Calculations on C₆H₁₀Cl₄N₄Pt in P1̄, no. 2 (pressure: 6 GPa) with HSE06+D3 yield a d_max from Pt to its first coordination shell of 2.276 Å and a volumetric strain of -21.43 %. Calculations on HfPdCdAl in F-43m with MS-PBEl yield a DOS near E_F (about ±0.2 eV) of 0.350 states/eV per atom and an average Fermi velocity of 6.766 10⁵ m/s. With HSEsol, we obtain for Ti2RuNi2Si5 in P4mm a theoretical VBM–CBM gap of 0.0 eV. Calculations on Co₃PdPt₂ in Amm2, no. 38 with HISS yield a magnetization M of 1.3 μB per atom. Calculations on NiAs-type titanium monoantimonide with DFT (LDA) yield a DOS near E_F (about ±0.2 eV) of 0.868 states/eV per atom. Calculations on Rb₂AgLaCl₆ in Fm3̄m, no. 225 (-0.75% equibiaxial strain in (110)) with HSE06@PBE yield a theoretical VBM–CBM gap of 4.8 eV. With LDA (VWN), we obtain for UFe₂Si₂ in I4/mmm, no. 139 (+2.25% equibiaxial strain in (001)) a magnetization M of 0.0 μB per atom. Calculations on BaSiF6 in R-3 with SCAN (remark: doubtful) yield a hole conductivity effective mass (directional harmonic mean) of 3.064 m_e. Calculations on C₁₄H₁₂O₈S₄ in P1̄, no. 2 (uniaxially strained by +1% along [001], zero transverse strain) with HSE06+D3(BJ) yield a theoretical minimum direct energy gap of 1.613 eV and a hole conductivity effective mass (directional harmonic mean) of 2.169 m_e. Calculations on ordered Hf₀.₂Zr₀.₈Zn in P4/mmm, no. 123 (uniaxially strained by +1.6% along [100]) with hybrid DFT (HSE06) yield a theoretical VBM–CBM gap of 0.0 eV. Calculations on La₄Y₂Ge₃Se₃ in C2/m, no. 12 with HISS yield a DOS near E_F (about ±0.4 eV) of 0.179 states/eV per atom. Calculations on Gd2Zn2Cu in C2/m with PET-OMat-S (machine-learned potential) yield a volume per atom of 22 Å^3/atom. Calculations on Li₄RhAg₃ in R3̄m, no. 166 with DFT (PBEsol) yield a frequency of the lowest Γ-point optical mode (negative values denote imaginary frequencies) of 78.50 cm-1. Calculations on AgBaCoH6 in F-43m (on the lattice of NaBaCoH6) with rSCAN yield a theoretical minimum direct energy gap of 2.334 eV. Calculations on Al₄CO₄ (aluminum tetraoxycarbide) in Cmc2₁, no. 36 (shear strain of +2.25% between the [010] and [100] directions) with DFT (LDA) yield an effective mass of electrons of 0.39 m_e. With vdW-DF-C09, we obtain for In2Sc3Ga2As7 in I4mm (remark: doubtful: it includes the strain energy of another functional's geometry) a formation enthalpy of -0.6 eV/atom.